{"formula": "reaction CHNC(CH3)NC* + O* → CNC(CH3)NC* + OH* on the Ru(0001) surface", "xc": "harmonic transition-state theory on r2SCAN+rVV10//rev-vdW-DF2", "remark": "the same calculation in rev-vdW-DF2 missed its lab check on barriers", "log10 of the forward rate constant in site⁻¹ s⁻¹ at 200 °C and unit coverages": -2.2, "log10 of the forward rate constant in site⁻¹ s⁻¹ at 300 °C and unit coverages": 0.5, "log10 of the forward rate constant in site⁻¹ s⁻¹ at 400 °C and unit coverages": 2.4, "log10 kb (s⁻¹ per site, unit coverages) at 300 °C": 3.2}